Computed values

At the r2SCAN+rVV10 with HSE06 band edges level, Sb on Sn's site in MgCdSn2As4 [I-4] (site 2d at 0 0.5 0.75) shows a (0/+1) level relative to the valence band maximum of 0.83 eV and a donor ionization energy (0/+1) of 0.01 eV.
At the r2SCAN+rVV10 with HSE06 band edges level, the Sbᵢ defect in Sb₂TeSe₂ [R3m] (at the defect's most favorable μ limit) (remark: further charges may be stable) shows an energy of defect formation with the Fermi level at the gap centre of 1.44 eV.
According to r2SCAN+rVV10, C₇H₆N₄Zn [C2/c] has an energy above hull (E_hull) of 208 meV per atom, a cohesive energy of 4.94 eV/atom and a mass per unit volume of 1.67 g/cc.
According to r2SCAN meta-GGA, a (1 0 0)-oriented surface of C15 Ir₂Sc (top layer half a layer of Sc, then 2 Ir) has a surface energy σ of 2.24 J/m².
According to r2SCAN with HSE06 band edges, the V_Ti defect in ordered Hf₀.₅Ti₀.₅O₂ [P1̄] (at the defect's most favorable μ limit) has an energy of defect formation with the Fermi level at the gap centre of 4.57 eV.
According to r2SCAN+U, the (11-20) surface of La2FeAlO6 [R-3] (ending in O over O and O) has an on-site magnetic moment μ of the outermost Fe atoms of 3.81 Bohr magnetons.
At the r2SCAN meta-GGA level, gadolinium zirconate pyrochlore shows a ΔEf of -3.75 eV/atom.
According to r2SCAN with HSE06 band edges, the Al_Zr defect in Ruddlesden-Popper ZrBa₂O₄ [I4/mmm] (remark: further charges may be stable) has a number of unpaired electrons in the 0 charge state of 1 and a number of unpaired electrons in the -1 charge state of 0.00.
According to r2SCAN with HSE06 band edges, interstitial K in KSnO(PO4) [Pna21] (in the growth that favours it most) (remark: further charges may be stable) has a formation energy E_f of the defect with charge +1 for a Fermi level at the top of the valence band of -2.82 eV.
At the r2SCAN meta-GGA level, the (210) surface of cubic CaTiO3 [Pm-3m] (ending in CaO over TiO2, from the bulk band edges) shows a valence band maximum below the vacuum level of 4.96 eV.
At the r2SCAN+rVV10 level, In2GaPaBr8 [P2/m] shows a volume of 36.9 Å³/atom.
At the r2SCAN meta-GGA level, a (0 0 1)-oriented surface of PtCu₂Y₂Ba₃O₁₀ [C2/m] (top layer half a layer of O, then O, from the bulk band edges) shows an E_vac − E_CBM of 3.64 eV.